DFT results

| Compound | Symmetry | Theory | Result |
|---|---|---|---|
| VScF7 | Cmcm | r²SCAN+U | elastic constant (C11) 152 GPa; elastic constant (C12) 56.6 GPa; elastic constant (C13) 111 GPa; elastic constant (C22) 106 GPa; elastic constant (C23) 49.9 GPa; elastic constant (C33) 202 GPa |
| SrCaZn2Sn2 | P-3m1 | r²SCAN | elastic constant (C11) 123 GPa; elastic constant (C12) 29.4 GPa; elastic constant (C13) 21.2 GPa; elastic constant (C33) 50.7 GPa; elastic constant (C44) 31.1 GPa; elastic constant (C14) 3.9 GPa |
| InCoNaF6 | P-31c | r²SCAN+U | elastic constant (C11) 104 GPa; elastic constant (C12) 52.3 GPa; elastic constant (C13) 29.4 GPa; elastic constant (C33) 39.3 GPa; elastic constant (C44) 21.9 GPa; elastic constant (C15) 1.5 GPa |
| La3BiAsO | P21/m | r²SCAN+rVV10 | elastic constant (C11) 85.3 GPa; elastic constant (C12) 49.5 GPa; elastic constant (C13) 24.9 GPa; elastic constant (C22) 113 GPa; elastic constant (C23) 21.5 GPa; elastic constant (C33) 99.2 GPa |